DFT results

Within HSE06 ΔSCF on r2SCAN+rVV10 geometries, a surface Ti atom (bonded to 5 O, and to F of the adsorbate; 0.7 Å below the adsorbate-free surface's top heavy atom) beside intact adsorbed XeF2 on clean anatase TiO2(101) (0.86 nm⁻² coverage) (remark: its lab check passed, but had no case like this; at best metastable, as a reacted form is lower; less sure for a transition metal in a compound) is found to have a core-level Ti 2p3/2 binding-energy shift (relative to the substrate's own line) of 0.03 eV.
A surface Ti atom (bonded to 5 N, and to O of the adsorbate; level with the adsorbate-free surface's top heavy atom) beside intact adsorbed WOCl4 on clean TiN(100) surface (0.86 nm⁻² coverage) was studied in RPBE ΔSCF on r2SCAN+rVV10 geometries (remark: its lab check passed, but had no case like this), where its core-level Ti 2p3/2 binding-energy shift (relative to the substrate's own line) equals 0.23 eV.
Within PBEsol ΔSCF on r2SCAN+rVV10 geometries, a surface Ti atom (bonded to 7 Si, and to N of the adsorbate; 0.1 Å above the adsorbate-free surface's top heavy atom) beside reacted Ti(NEtMe)4 (split into C9H24N3Ti (on Si and Ti) and C3H8N (on Ti)) on bare C54-TiSi2(001) (coverage 0.64 per nm²) (remark: its lab check passed, but had no case like this; the thin slab distorts; the surface is metastable, as it has a lower form; other products may be lower) is found to have a core-level Ti 2p3/2 binding-energy shift (relative to the substrate's own line) of 0.54 eV.